Q: What does r²SCAN give for Ru3ZnAl5 (Fdd2)?
A: The mean E_vac for a set of vacancies is 2.13 eV.

Task: estimate the r²SCAN result for WRh (Pmma, No. 51).
Answer: mean E_vac for a set of vacancies 2.95 eV